{"formula": "(001)-oriented polar orthorhombic Hf0.5Zr0.5O2 (space group Pca2_1) between short-circuited (110)-oriented tungsten electrodes", "case": "8 cation planes thick, ordered alloy, bcc W strained to fit the film, abrupt single-domain model, polarization counted from cubic fluorite, with 1/2 N added for each outermost cation at its top interface, polarized away from the top interface, planes counted from the interface that the polarization points away from", "xc": "r2SCAN+rVV10", "remark": "not checked against measurements", "mean cation Bader charge in cation plane 1 [e]": 2.56, "mean cation Bader charge in cation plane 2 [e]": 2.67, "mean cation Bader charge in cation plane 3 [e]": 2.67, "mean cation Bader charge in cation plane 4 [e]": 2.67, "mean cation Bader charge in cation plane 5 [e]": 2.67, "mean cation Bader charge in cation plane 6 [e]": 2.67}
{"formula": "(001)-oriented polar orthorhombic Hf0.5Zr0.5O2 (space group Pca2_1) between short-circuited (110)-oriented molybdenum electrodes", "case": "8 cation planes thick, ordered alloy, bcc Mo strained to fit the film, abrupt single-domain model, polarization counted from cubic fluorite, with 1/2 O removed and 1/2 F added for each outermost cation at its top interface, polarized toward the top interface, planes counted from the interface that the polarization points away from", "xc": "r2SCAN+rVV10", "remark": "not checked against measurements", "mean cation Bader charge in cation plane 1 [e]": 2.45, "mean cation Bader charge in cation plane 2 [e]": 2.67, "mean cation Bader charge in cation plane 3 [e]": 2.67, "mean cation Bader charge in cation plane 4 [e]": 2.67, "mean cation Bader charge in cation plane 5 [e]": 2.67, "mean cation Bader charge in cation plane 6 [e]": 2.67}
{"formula": "a shorted capacitor of polar (Pca21) HfO2 (111) between Mo-ended MoN(0001) electrodes", "case": "6 cation planes thick, NiAs-type MoN strained to fit the film, abrupt single-domain model, polarization counted from cubic fluorite, planes counted from the interface that the polarization points away from", "xc": "r2SCAN+rVV10", "remark": "not checked against measurements; the electrode is strained by up to 5.9%", "mean cation Bader charge in cation plane 1 [e]": 2.50, "mean cation Bader charge in cation plane 2 [e]": 2.65, "mean cation Bader charge in cation plane 3 [e]": 2.66, "mean cation Bader charge in cation plane 4 [e]": 2.66, "mean cation Bader charge in cation plane 5 [e]": 2.66, "mean cation Bader charge in cation plane 6 [e]": 2.40}
{"formula": "wurtzite-structured GaN(0001) thin film with boron-terminated TiB2(0001) top and bottom electrodes shorted together", "case": "8-cation-layer film, TiB2 (AlB2 structure) strained to the film lattice, abrupt monodomain model, polarization pointing from the first layer to the last", "xc": "r2SCAN+rVV10", "remark": "not checked against measurements; the electrode is strained by up to 5.2%", "mean cation Bader charge in cation plane 1 [e]": 1.62, "mean cation Bader charge in cation plane 2 [e]": 1.61, "mean cation Bader charge in cation plane 3 [e]": 1.62, "mean cation Bader charge in cation plane 4 [e]": 1.62, "mean cation Bader charge in cation plane 5 [e]": 1.62, "mean cation Bader charge in cation plane 6 [e]": 1.62}
{"formula": "a shorted capacitor of tetragonal (P4mm) KNbO3 (001) between TiC(001) electrodes", "case": "17 cation planes thick, ending in KO, rock-salt TiC strained to fit the film, abrupt single-domain model, planes counted from the interface that the polarization points away from", "xc": "r2SCAN+rVV10", "remark": "not checked against measurements; the electrode is strained by up to 8.1%", "mean cation Bader charge in cation plane 1 [e]": 0.80, "mean cation Bader charge in cation plane 2 [e]": 2.86, "mean cation Bader charge in cation plane 3 [e]": 0.83, "mean cation Bader charge in cation plane 4 [e]": 2.87, "mean cation Bader charge in cation plane 5 [e]": 0.83, "mean cation Bader charge in cation plane 6 [e]": 2.87}
{"formula": "a shorted capacitor of polar (Pca21) Hf0.5Zr0.5O2 (001) between Pt(110) electrodes", "case": "8 cation planes thick, ordered alloy, fcc Pt strained to fit the film, abrupt single-domain model, polarization counted from cubic fluorite, polarized from bottom to top, with one O vacancy in the outermost layer at the top interface, one per 79 Å², neutral cell, planes counted from the interface that the polarization points away from", "xc": "r2SCAN+rVV10", "remark": "not checked against measurements; the electrode is strained by up to 5.7%; an electrode reconstructed", "mean cation Bader charge in cation plane 1 [e]": 2.61, "mean cation Bader charge in cation plane 2 [e]": 2.67, "mean cation Bader charge in cation plane 3 [e]": 2.67, "mean cation Bader charge in cation plane 4 [e]": 2.67, "mean cation Bader charge in cation plane 5 [e]": 2.67, "mean cation Bader charge in cation plane 6 [e]": 2.67}
{"formula": "shorted capacitor of polar (Pca21) Hf0.5Zr0.5O2 (001) on Ti-ended TiN(111) and under W(110)", "case": "8 cation planes thick, ordered alloy, rock-salt TiN and bcc W strained to fit the film, abrupt single-domain model, polarization counted from cubic fluorite, polarized toward the top interface, planes counted from the interface that the polarization points away from", "xc": "r2SCAN+rVV10", "remark": "not checked against measurements", "mean cation Bader charge in cation plane 1 [e]": 2.24, "mean cation Bader charge in cation plane 2 [e]": 2.66, "mean cation Bader charge in cation plane 3 [e]": 2.67, "mean cation Bader charge in cation plane 4 [e]": 2.67, "mean cation Bader charge in cation plane 5 [e]": 2.67, "mean cation Bader charge in cation plane 6 [e]": 2.67}
{"formula": "polar tetragonal (P4mm) PbTiO3(001) slab between the (001) faces of two short-circuited platinum electrodes", "case": "17 cation planes thick, ending in TiO2, fcc Pt strained to fit the film, abrupt single-domain model, with Sn in place of all the outermost cations at its top interface, polarized away from the top interface, planes counted from the interface that the polarization points away from", "xc": "r2SCAN+rVV10", "remark": "not checked against measurements", "mean cation Bader charge in cation plane 1 [e]": 2.51, "mean cation Bader charge in cation plane 2 [e]": 1.38, "mean cation Bader charge in cation plane 3 [e]": 2.29, "mean cation Bader charge in cation plane 4 [e]": 1.43, "mean cation Bader charge in cation plane 5 [e]": 2.29, "mean cation Bader charge in cation plane 6 [e]": 1.43}
{"formula": "a shorted capacitor of wurtzite AlN (0001) between Si-ended NiSi2(111) electrodes", "case": "8 cation planes thick, fluorite-type NiSi2 strained to fit the film, abrupt single-domain model, planes counted from the interface that the polarization points away from", "xc": "r2SCAN+rVV10", "remark": "not checked against measurements; the electrode is strained by up to 5.8%; an electrode reconstructed", "mean cation Bader charge in cation plane 1 [e]": 2.39, "mean cation Bader charge in cation plane 2 [e]": 2.40, "mean cation Bader charge in cation plane 3 [e]": 2.40, "mean cation Bader charge in cation plane 4 [e]": 2.40, "mean cation Bader charge in cation plane 5 [e]": 2.40, "mean cation Bader charge in cation plane 6 [e]": 2.40}
{"formula": "wurtzite Al0.67Sc0.33N(0001) film sandwiched between Ti-terminated TiN(111) electrodes under short-circuit conditions", "case": "8 cation planes thick, ordered alloy with zigzag chains of the rarer cation, rock-salt TiN strained to fit the film, abrupt single-domain model, with 1/3 N removed for each outermost cation at its top interface, polarized toward the top interface, planes counted from the interface that the polarization points away from", "xc": "r2SCAN+rVV10", "remark": "not checked against measurements; the electrode is strained by up to 5.6%", "mean cation Bader charge in cation plane 1 [e]": 2.14, "mean cation Bader charge in cation plane 2 [e]": 2.23, "mean cation Bader charge in cation plane 3 [e]": 2.23, "mean cation Bader charge in cation plane 4 [e]": 2.23, "mean cation Bader charge in cation plane 5 [e]": 2.23, "mean cation Bader charge in cation plane 6 [e]": 2.23}
{"formula": "Mo(110)/P21/c-ZrO2(001)/Mo(110) heterostructure in short circuit", "case": "8 cation planes thick, clamped to the polar phase's lattice, twofold axis a along the polar phase's long axis, bcc Mo strained to fit the film, abrupt single-domain model, planes counted from an interface, mean of both sides", "xc": "r2SCAN+rVV10", "remark": "not checked against measurements", "mean cation Bader charge in cation plane 1 [e]": 2.41, "mean cation Bader charge in cation plane 2 [e]": 2.67, "mean cation Bader charge in cation plane 3 [e]": 2.67, "mean cation Bader charge in cation plane 4 [e]": 2.67}
{"formula": "polar tetragonal (P4mm) BaTiO3(001) slab between the (001) faces of two short-circuited platinum electrodes", "case": "17 cation planes thick, ending in TiO2, fcc Pt strained to fit the film, abrupt single-domain model, planes counted from the interface that the polarization points away from", "xc": "r2SCAN+rVV10", "remark": "not checked against measurements", "mean cation Bader charge in cation plane 1 [e]": 2.17, "mean cation Bader charge in cation plane 2 [e]": 1.57, "mean cation Bader charge in cation plane 3 [e]": 2.29, "mean cation Bader charge in cation plane 4 [e]": 1.56, "mean cation Bader charge in cation plane 5 [e]": 2.30, "mean cation Bader charge in cation plane 6 [e]": 1.56}
{"formula": "polar tetragonal (P4mm) BaTiO3(001) slab between the (001) faces of two short-circuited chromium electrodes", "case": "17 cation planes thick, ending in TiO2, bcc Cr strained to fit the film, abrupt single-domain model, planes counted from the interface that the polarization points away from", "xc": "r2SCAN+rVV10", "remark": "not checked against measurements", "mean cation Bader charge in cation plane 1 [e]": 2.01, "mean cation Bader charge in cation plane 2 [e]": 1.57, "mean cation Bader charge in cation plane 3 [e]": 2.29, "mean cation Bader charge in cation plane 4 [e]": 1.56, "mean cation Bader charge in cation plane 5 [e]": 2.30, "mean cation Bader charge in cation plane 6 [e]": 1.56}
{"formula": "a shorted capacitor of polar (Pca21) ZrO2 (001) between Re(0001) electrodes", "case": "8 cation planes thick, hcp Re strained to fit the film, abrupt single-domain model, polarization counted from cubic fluorite, planes counted from the interface that the polarization points away from", "xc": "r2SCAN+rVV10", "remark": "not checked against measurements; the electrode is strained by up to 6.0%", "mean cation Bader charge in cation plane 1 [e]": 2.45, "mean cation Bader charge in cation plane 2 [e]": 2.67, "mean cation Bader charge in cation plane 3 [e]": 2.68, "mean cation Bader charge in cation plane 4 [e]": 2.68, "mean cation Bader charge in cation plane 5 [e]": 2.68, "mean cation Bader charge in cation plane 6 [e]": 2.68}
{"formula": "a shorted capacitor of wurtzite GaN (0001) between Ni(111) electrodes", "case": "8 cation planes thick, fcc Ni strained to fit the film, abrupt single-domain model, planes counted from the interface that the polarization points away from", "xc": "r2SCAN+rVV10", "remark": "not checked against measurements", "mean cation Bader charge in cation plane 1 [e]": 1.59, "mean cation Bader charge in cation plane 2 [e]": 1.62, "mean cation Bader charge in cation plane 3 [e]": 1.62, "mean cation Bader charge in cation plane 4 [e]": 1.62, "mean cation Bader charge in cation plane 5 [e]": 1.62, "mean cation Bader charge in cation plane 6 [e]": 1.62}
{"formula": "shorted capacitor of monoclinic (P21/c) HfO2 (001) between Ti-ended TiN(111) electrodes", "case": "8 cation planes thick, clamped to the polar phase's lattice, twofold axis a along the polar phase's long axis, rock-salt TiN strained to fit the film, abrupt single-domain model, planes counted from an interface, mean of both sides", "xc": "r2SCAN+rVV10", "remark": "not checked against measurements", "mean cation Bader charge in cation plane 1 [e]": 1.98, "mean cation Bader charge in cation plane 2 [e]": 2.64, "mean cation Bader charge in cation plane 3 [e]": 2.64, "mean cation Bader charge in cation plane 4 [e]": 2.64}
{"formula": "a shorted capacitor of wurtzite AlN (0001) between Ti-ended TiN(111) electrodes", "case": "8 cation planes thick, rock-salt TiN strained to fit the film, abrupt single-domain model, planes counted from the interface that the polarization points away from", "xc": "r2SCAN+rVV10", "remark": "not checked against measurements", "mean cation Bader charge in cation plane 1 [e]": 2.39, "mean cation Bader charge in cation plane 2 [e]": 2.40, "mean cation Bader charge in cation plane 3 [e]": 2.40, "mean cation Bader charge in cation plane 4 [e]": 2.40, "mean cation Bader charge in cation plane 5 [e]": 2.40, "mean cation Bader charge in cation plane 6 [e]": 2.40}
{"formula": "(001)-oriented polar orthorhombic Hf0.5Zr0.5O2 (space group Pca2_1) between short-circuited (110)-oriented rhodium electrodes", "case": "8 cation planes thick, ordered alloy, fcc Rh strained to fit the film, abrupt single-domain model, polarization counted from cubic fluorite, polarized from bottom to top, with one O moved from the film's outermost layer into the electrode at the top interface, one per 79 Å², neutral cell, planes counted from the interface that the polarization points away from", "xc": "r2SCAN+rVV10", "remark": "not checked against measurements", "mean cation Bader charge in cation plane 1 [e]": 2.59, "mean cation Bader charge in cation plane 2 [e]": 2.67, "mean cation Bader charge in cation plane 3 [e]": 2.67, "mean cation Bader charge in cation plane 4 [e]": 2.67, "mean cation Bader charge in cation plane 5 [e]": 2.67, "mean cation Bader charge in cation plane 6 [e]": 2.67}
{"formula": "a shorted capacitor of wurtzite ZnO (0001) between O-ended RuO2(101) electrodes", "case": "8 cation planes thick, rutile RuO2 strained to fit the film, abrupt single-domain model, planes counted from the interface that the polarization points away from", "xc": "r2SCAN+rVV10", "remark": "not checked against measurements", "mean cation Bader charge in cation plane 1 [e]": 1.29, "mean cation Bader charge in cation plane 2 [e]": 1.27, "mean cation Bader charge in cation plane 3 [e]": 1.27, "mean cation Bader charge in cation plane 4 [e]": 1.27, "mean cation Bader charge in cation plane 5 [e]": 1.27, "mean cation Bader charge in cation plane 6 [e]": 1.27}
{"formula": "short-circuited NiSi2/o-HfO2/NiSi2 heterostructure (polar Pca2_1 phase, Si-terminated electrodes, all layers (001)-oriented)", "case": "8 cation planes thick, fluorite-type NiSi2 strained to fit the film, abrupt single-domain model, polarization counted from cubic fluorite, planes counted from the interface that the polarization points away from", "xc": "r2SCAN+rVV10", "remark": "not checked against measurements; the electrode is strained by up to 6.7%; an electrode reconstructed", "mean cation Bader charge in cation plane 1 [e]": 2.56, "mean cation Bader charge in cation plane 2 [e]": 2.66, "mean cation Bader charge in cation plane 3 [e]": 2.66, "mean cation Bader charge in cation plane 4 [e]": 2.66, "mean cation Bader charge in cation plane 5 [e]": 2.66, "mean cation Bader charge in cation plane 6 [e]": 2.66}
{"formula": "(001)-oriented polar orthorhombic HfO2 (space group Pca2_1) between short-circuited (110)-oriented niobium electrodes", "case": "8 cation planes thick, bcc Nb strained to fit the film, abrupt single-domain model, polarization counted from cubic fluorite, planes counted from the interface that the polarization points away from", "xc": "r2SCAN+rVV10", "remark": "not checked against measurements", "mean cation Bader charge in cation plane 1 [e]": 2.35, "mean cation Bader charge in cation plane 2 [e]": 2.65, "mean cation Bader charge in cation plane 3 [e]": 2.65, "mean cation Bader charge in cation plane 4 [e]": 2.65, "mean cation Bader charge in cation plane 5 [e]": 2.66, "mean cation Bader charge in cation plane 6 [e]": 2.66}
{"formula": "wurtzite AlN(0001) film sandwiched between V-terminated VN(111) electrodes under short-circuit conditions", "case": "8 cation monolayers, rocksalt VN epitaxially strained to the film, atomically sharp interfaces, monodomain, layers counted along P", "xc": "r2SCAN+rVV10", "remark": "not checked against measurements; the electrode is strained by up to 5.6%; an electrode reconstructed", "mean cation Bader charge in cation plane 1 [e]": 2.38, "mean cation Bader charge in cation plane 2 [e]": 2.40, "mean cation Bader charge in cation plane 3 [e]": 2.40, "mean cation Bader charge in cation plane 4 [e]": 2.40, "mean cation Bader charge in cation plane 5 [e]": 2.40, "mean cation Bader charge in cation plane 6 [e]": 2.40}
{"formula": "shorted metal/GaN/metal structure ((0001)-oriented wurtzite film, Zr(0001) electrodes)", "case": "8 cation planes thick, hcp Zr strained to fit the film, single domain, planes counted from the interface that the polarization points away from", "xc": "r2SCAN+rVV10", "remark": "not checked against measurements; an electrode reconstructed; an interface reacted", "mean cation Bader charge in cation plane 1 [e]": -0.13, "mean cation Bader charge in cation plane 2 [e]": 1.61, "mean cation Bader charge in cation plane 3 [e]": 1.62, "mean cation Bader charge in cation plane 4 [e]": 1.62, "mean cation Bader charge in cation plane 5 [e]": 1.62, "mean cation Bader charge in cation plane 6 [e]": 1.62}
{"formula": "wurtzite GaN(0001) film sandwiched between Si-terminated CoSi2(111) electrodes under short-circuit conditions", "case": "8 cation planes thick, fluorite-type CoSi2 strained to fit the film, abrupt single-domain model, planes counted from the interface that the polarization points away from", "xc": "r2SCAN+rVV10", "remark": "not checked against measurements; an electrode reconstructed", "mean cation Bader charge in cation plane 1 [e]": 1.61, "mean cation Bader charge in cation plane 2 [e]": 1.62, "mean cation Bader charge in cation plane 3 [e]": 1.62, "mean cation Bader charge in cation plane 4 [e]": 1.62, "mean cation Bader charge in cation plane 5 [e]": 1.62, "mean cation Bader charge in cation plane 6 [e]": 1.62}